First-principles data

When GaUF6 (No. 225) is calculated with r2SCAN+U, the V/N is 25 Å^3/atom.

When Ag2BrF2 (No. 71) is calculated with r2SCAN meta-GGA, the V/N is 20 Å^3/atom.

When KGdMgS3 (No. 11) is calculated with r2SCAN+rVV10, the V/N is 27 Å^3/atom.

We ran r2SCAN meta-GGA on SrCaAg (No. 63) and found that its V/N is 34 Å^3/atom.